Calculations on the CCr2Ge(010) surface (Cmcm) with r2SCAN yield a surface energy of 0.6 J/m2.